First-principles data

| compound | case | method | remark | result |
|---|---|---|---|---|
| Al-substituted (Ni site) asymmetric 52.2° Σ75 (3 -4 0)/(2 -11 10) boundary in NiAl (CsCl type) | areal antisite concentration of 6.5 nm⁻², lowest-energy geometry obtained | PBEsol + Landauer transport | the same calculation in r2SCAN missed its lab check on pure metals' clean boundaries; includes any change in the boundary's own structure; may depend on the cell's size; may not be converged | added area-specific resistance vs. the undoped boundary 0.246 fΩ m² |
| Mo-for-Si substitution at the (011) twin boundary of C54-TiSi<sub>2</sub> | 3.53 solute atoms per nm², with a the shortest axis and c the longest | r2SCAN + Landauer transport | this method missed its lab check on pure metals' clean boundaries; may not be converged | added area-specific resistance vs. the undoped boundary 0.85 fΩ m²; AR 1.68 fΩ m²; mean electron reflection probability 50.6 %; Landauer–Büttiker conductance per unit area 0.3019 ×10¹⁵ S/m² |
| Ru at the Σ11 (113)[1-10] symmetric tilt grain boundary in fcc Cu | substituting for Cu, 3.14 solute atoms per nm² | r2SCAN + Landauer transport | this method missed its lab check on pure metals' clean boundaries; the solute hardly binds there; the solute's site lies off the boundary plane; may not be converged | added area-specific resistance vs. the undoped boundary 0.519 fΩ m²; AR 0.584 fΩ m²; mean electron reflection probability 39.8 %; Landauer–Büttiker conductance per unit area 0.6818 ×10¹⁵ S/m² |
| interstitial O at the asymmetric 31° grain boundary (-5 -3 4)/(-3 2 1) in θ-CuAl2 | site ranked 46 of 88 from the most stable by a learned potential, 0.91 solute atoms per nm² | PBEsol + Landauer transport | the same calculation in r2SCAN missed its lab check on pure metals' clean boundaries | added area-specific resistance vs. the undoped boundary 0.083 fΩ m²; AR 1.01 fΩ m²; average electron reflection coefficient, incident from the (-5 -3 4) grain 50.6 %; average electron reflection coefficient, incident from the (-3 2 1) grain 49.0 %; Landauer–Büttiker conductance per unit area 0.4913 ×10¹⁵ S/m² |
| Ti at the Σ5 (210)[001] symmetric tilt grain boundary in fcc Ir | substituting for Ir, 3.03 solute atoms per nm² | LAK + Landauer transport | the same calculation in r2SCAN missed its lab check on pure metals' clean boundaries; may not be converged | added area-specific resistance vs. the undoped boundary 0.234 fΩ m²; AR 0.719 fΩ m²; mean electron reflection probability 59.2 %; Landauer–Büttiker conductance per unit area 0.8234 ×10¹⁵ S/m² |
| interstitial O at the asymmetric 22° grain boundary (10 -9 -1 7)/(5 -11 6 7) in hcp Ru | site ranked 114 of 136 from the most stable by a learned potential, 0.84 solute atoms per nm² | r2SCAN + Landauer transport | this method missed its lab check on pure metals' clean boundaries | added area-specific resistance vs. the undoped boundary 0.071 fΩ m²; AR 0.734 fΩ m²; average electron reflection coefficient, incident from the (10 -9 -1 7) grain 53.3 %; average electron reflection coefficient, incident from the (5 -11 6 7) grain 54.4 %; Landauer–Büttiker conductance per unit area 0.7338 ×10¹⁵ S/m² |
| C at the asymmetric Σ75 52.2° GB with planes (3 -4 0)/(2 -11 10) in face-centred cubic Rh | most stable arrangement found, 3.69 solute atoms per nm² | r2SCAN + Landauer transport | this method missed its lab check on pure metals' clean boundaries | added area-specific resistance vs. the undoped boundary 0.062 fΩ m²; AR 0.476 fΩ m²; average electron reflection coefficient, incident from the (3 -4 0) grain 52.8 %; average electron reflection coefficient, incident from the (2 -11 10) grain 52.3 %; Landauer–Büttiker conductance per unit area 1.104 ×10¹⁵ S/m² |
| Σ3 (111) symmetric tilt grain boundary about the [1-10] axis in CsCl-type RuAl, with Ni substituting for Ru | solute coverage 6.49 atoms/nm² | PBEsol + Landauer transport | the same calculation in r2SCAN missed its lab check on pure metals' clean boundaries; the solute hardly binds there; the solute's site lies off the boundary plane; may not be converged | added area-specific resistance vs. the undoped boundary -0.6 fΩ m²; AR 0.897 fΩ m²; mean electron reflection probability 55.4 %; Landauer–Büttiker conductance per unit area 0.6181 ×10¹⁵ S/m² |
| P substituting for Ni at the (101) twin boundary in MnP-type NiSi | 0.99 solute atoms per nm² | LAK + Landauer transport | the same calculation in r2SCAN missed its lab check on pure metals' clean boundaries; a lower structure may exist; may not be converged | added area-specific resistance vs. the undoped boundary -0.030 fΩ m²; AR 1.72 fΩ m²; mean electron reflection probability 51.5 %; Landauer–Büttiker conductance per unit area 0.2994 ×10¹⁵ S/m² |
| C-decorated Σ9 (114)[1-10] symmetric tilt grain boundary in bcc Mo | interstitially segregated, 1.19 solute atoms per square nanometre | LAK + Landauer transport | the same calculation in r2SCAN missed its lab check on pure metals' clean boundaries | added area-specific resistance vs. the undoped boundary -0.021 fΩ m²; AR 0.935 fΩ m²; mean electron reflection probability 52.6 %; Landauer–Büttiker conductance per unit area 0.5622 ×10¹⁵ S/m² |
| phosphorus on the Sc sublattice at the Σ5 (210)[001] symmetric tilt grain boundary in L1₂-ordered Al<sub>3</sub>Sc | solute coverage 0.89 atoms/nm² | r2SCAN + Landauer transport | this method missed its lab check on pure metals' clean boundaries; may not be converged | added area-specific resistance vs. the undoped boundary 0.42 fΩ m²; AR 1.95 fΩ m²; mean electron reflection probability 52.9 %; Landauer–Büttiker conductance per unit area 0.2710 ×10¹⁵ S/m² |
| interstitial B at the Σ9 (221)[1-10] symmetric tilt grain boundary in fluorite CoSi2 | solute coverage 0.79 atoms/nm² | LAK + Landauer transport | the same calculation in r2SCAN missed its lab check on pure metals' clean boundaries; may not be converged | added area-specific resistance vs. the undoped boundary -0.15 fΩ m²; AR 1.90 fΩ m²; mean electron reflection probability 60.5 %; Landauer–Büttiker conductance per unit area 0.3185 ×10¹⁵ S/m² |
| F-doped Σ5 (310)[001] symmetric tilt grain boundary in bcc W | interstitially segregated, 3.15 solute atoms per square nanometre | LAK + Landauer transport | the same calculation in r2SCAN missed its lab check on pure metals' clean boundaries; may not be converged | added area-specific resistance vs. the undoped boundary 0.32 fΩ m²; AR 1.61 fΩ m²; mean electron reflection probability 55.2 %; Landauer–Büttiker conductance per unit area 0.3436 ×10¹⁵ S/m² |